First-principles data

When Hf5CoSi4 in P4/mnc is calculated with r2SCAN, the net magnetization is 0.21 μ_B/atom.